r2SCAN run on LaTi2TaO8 in I-4m2, tetragonal finished: E_f = -3.21 eV/atom
PBEsol run on RbLaIn2I6 in R3, rhombohedral finished: E_f = -1.23 eV/atom
LDA run on LiCuS in P-6m2, hexagonal finished: E_f = -0.75 eV/atom
WC run on In2GaP2Sb in Cm, monoclinic (remark: doubtful: it includes the strain energy of another functional's geometry) finished: E_f = -0.17 eV/atom
r2SCAN run on Na6Al2AsP3 in Cm finished: E_f = -0.66 eV/atom
LDA run on ZrV2Al2 in P4/mbm, tetragonal (remark: doubtful: it includes the strain energy of another functional's geometry) finished: E_f = -0.10 eV/atom
HSE06+D3(BJ) run on N2S3O2 in C2/c, monoclinic finished: E_f = -0.15 eV/atom
LDA run on PtIr2Cu3 in P-6m2, hexagonal finished: E_f = 0.08 eV/atom
SevenNet-l3i5 (machine-learned potential) run on La2Ru3Fe in R-3m finished: E_f = -0.09 eV/atom
HSE06 run on Ti3Pt2Au in P4/mmm, tetragonal finished: E_f = -0.71 eV/atom
SCAN run on Sc6Sb2PS3 in C2/m, monoclinic (remark: doubtful: it includes the strain energy of another functional's geometry) finished: E_f = -1.64 eV/atom
SevenNet-l3i5 (machine-learned potential) run on MgHg2Cd3S3Te3 in P31m, trigonal finished: E_f = -0.48 eV/atom